Simulation summary

* amorphous indium-gallium oxide (1:1 In:Ga), O atom (bonded to 2 In and 2 Ga; 3.29 Å from the defect) at an O vacancy with one H 3.2 Å away (charge -1; as H on metal; the missing O was bonded to 3 In and 1 Ga; the metals nearest to the vacant site are Ga at 1.7 Å, In at 1.8 Å, In at 2.5 Å, Ga at 3.6 Å and Ga at 3.7 Å): LAK on r2SCAN geometries (remark: such values missed their lab check; a learned potential made the glass; metals trap two of the electrons, and in HSE06 such forms are almost never as stable as charge +1) electric quadrupole coupling constant C_Q of the O-17 nucleus 2.30 MHz